Q: What does r2SCAN give for ordered Na₀.₅Li₂.₅As (No. 129)?
A: The volume is 15.4 Å³/atom.

Q: What does r2SCAN+rVV10 give for PbSnTe4 (P3m1)?
A: The volume is 31.9 Å³/atom.

Task: estimate the r2SCAN result for ScOCl (Pmmn).
Answer: volume 19.2 Å³/atom

Q: What does r2SCAN give for C1 N4 Th2 (No. 164)?
A: The volume is 16.4 Å³/atom.